First-principles data

According to r2SCAN+U, Ag2 F5 Ni1 [Pbam] has a C44 of 14.8 GPa, a C55 of 15.3 GPa and a C66 of 21.4 GPa. At the r²SCAN level, Al2 O3 [C2/m] shows a C44 of 100 GPa, a C55 of 95.3 GPa, a C66 of 145 GPa, a C15 of 33.5 GPa, a C25 of -38.1 GPa and a C35 of -7.5 GPa. At the r²SCAN level, Ir7 P4 Sc3 [C2/m] shows a C46 of -11.0 GPa. At the r²SCAN level, Ca1 In1 Sn2 [P4/mmm] shows a C11 of 65.7 GPa, a C12 of 41.7 GPa, a C13 of 36.5 GPa, a C33 of 66.0 GPa, a C44 of 13.7 GPa and a C66 of 23.3 GPa. At the r²SCAN level, Al16 Ru7 Sc6 [Fm-3m] shows a C11 of 211 GPa, a C12 of 105 GPa and a C44 of 97.6 GPa. According to r²SCAN, Ti4GeN2 [Cmcm] has a C44 of 111 GPa, a C55 of 146 GPa and a C66 of 154 GPa. According to r²SCAN, La1 Ni6 Zn6 [Immm] has a C44 of 24.8 GPa, a C55 of 50.1 GPa and a C66 of 35.3 GPa. At the r2SCAN+rVV10 level, CuC5N2H5I [P-1] shows a C24 of -14.2 GPa, a C25 of 6.2 GPa, a C26 of -5.8 GPa, a C34 of -27.9 GPa, a C35 of 9.4 GPa and a C36 of -7.5 GPa. According to r2SCAN+U, Mn1 O6 Sb1 Zn2 [P1] has a C44 of 65.3 GPa, a C55 of 78.4 GPa, a C66 of 93.0 GPa, a C14 of 12.3 GPa, a C15 of -6.9 GPa and a C16 of 19.2 GPa. According to r2SCAN+rVV10, Br6 K5 Rb1 [C2/m] has a C44 of 14.8 GPa, a C55 of 14.8 GPa, a C66 of 9.8 GPa, a C15 of -7.1 GPa, a C25 of 7.1 GPa and a C35 of 0.0 GPa. According to r2SCAN+U, Co1 O12 P4 [P-1] has a C44 of 30.4 GPa, a C55 of 30.0 GPa, a C66 of 34.2 GPa, a C14 of -8.5 GPa, a C15 of -8.8 GPa and a C16 of 0.9 GPa. According to r2SCAN+U, F5 Fe1 Mg1 [P21/c] has a C11 of 89.1 GPa, a C12 of 54.9 GPa, a C13 of 29.6 GPa, a C22 of 138 GPa, a C23 of 41.4 GPa and a C33 of 117 GPa. According to r²SCAN, Au2 Sc1 Zn2 [P21/m] (remark: elastically unstable) has a C46 of -12.3 GPa. According to r2SCAN+rVV10, Ca1 Mo2 O11 Se2 [P-1] has a C44 of 25.8 GPa, a C55 of 43.6 GPa, a C66 of 31.6 GPa, a C14 of 14.5 GPa, a C15 of -20.9 GPa and a C16 of -15.1 GPa. According to r²SCAN, Au1 Fe1 Sb4 [P2/m] has a C44 of 35.4 GPa, a C55 of 56.5 GPa, a C66 of 46.5 GPa, a C15 of 0.8 GPa, a C25 of 7.3 GPa and a C35 of 4.6 GPa. At the r²SCAN level, Cd1 Mg5 O6 [C2/m] shows a C44 of 97.7 GPa, a C55 of 102 GPa, a C66 of 112 GPa, a C15 of 18.0 GPa, a C25 of -17.6 GPa and a C35 of -1.5 GPa. According to r²SCAN, Pt1 Sr2 Zn1 [P21/m] has a C44 of 18.1 GPa, a C55 of 18.2 GPa, a C66 of 20.7 GPa, a C15 of 6.5 GPa, a C25 of 0.5 GPa and a C35 of -4.0 GPa. According to r2SCAN+rVV10, Cl1 Cu1 P4 Se3 [P21/c] has a C44 of 11.9 GPa, a C55 of 11.2 GPa, a C66 of 1.3 GPa, a C15 of 2.3 GPa, a C25 of -1.6 GPa and a C35 of -3.3 GPa. At the r2SCAN+rVV10 level, Br1 Cl3 Zn2 [Pmm2] shows a C44 of 11.0 GPa, a C55 of 10.4 GPa and a C66 of 4.3 GPa. According to r2SCAN+rVV10, Ba1 Bi2 Sn1 [Cmcm] has a C44 of 3.4 GPa, a C55 of 21.4 GPa and a C66 of 9.3 GPa. At the r²SCAN level, Ba7 In4 [P-6m2] shows a C11 of 24.9 GPa, a C12 of 20.8 GPa, a C13 of 9.1 GPa, a C33 of 40.2 GPa and a C44 of 10.1 GPa. According to r²SCAN, Si1 Y2 Zn3 [Pmc21] has a C11 of 170 GPa, a C12 of 49.7 GPa, a C13 of 54.2 GPa, a C22 of 167 GPa, a C23 of 51.8 GPa and a C33 of 110 GPa. At the r2SCAN+rVV10 level, C11H12CoN2O4 [P-1] shows a C45 of -1.3 GPa, a C46 of 0.6 GPa and a C56 of -5.1 GPa. At the r²SCAN level, Bi7 O20 P4 [P-1] shows a C11 of 163 GPa, a C12 of 28.6 GPa, a C13 of 53.7 GPa, a C22 of 131 GPa, a C23 of 47.6 GPa and a C33 of 108 GPa.